wurtzite gallium nitride, Zn_Ga–V_Ga pair, charge -1, spin 3/2, about C1 symmetry, nucleus: Ga with 4 N at 1.93 to 1.95 Å, 3.86 Å from the atom with the most spin
functional: HSE06
quadrupole coupling eQVzz/h of ⁶⁹Ga: 10.8 MHz
field-gradient asymmetry η: 0.19
net spin on the atom (in its Voronoi cell): -0.004 electrons
net s spin on the atom (in its PAW sphere): -0.006 electrons
net p spin on the atom (in its PAW sphere): -0.010 electrons
net d spin on the atom (in its PAW sphere): 0.009 electrons

beta-Ga2O3 (space group C2/m), Zn on Ga's site next to Zn on Ga's site, charge -1, spin 1/2, on the Ga site with 4 O at a mean 1.84 Å and the Ga site with 4 O at a mean 1.84 Å, about Cs symmetry, nucleus: Ga with 6 O at 1.93 to 2.08 Å, 1.97 Å from the atom with the most spin
functional: HSE06
quadrupole coupling eQVzz/h of ⁶⁹Ga: 11.3 MHz
field-gradient asymmetry η: 0.13
net spin on the atom (in its Voronoi cell): -0.006 electrons
net s spin on the atom (in its PAW sphere): -0.004 electrons
net p spin on the atom (in its PAW sphere): -0.007 electrons
net d spin on the atom (in its PAW sphere): 0.001 electrons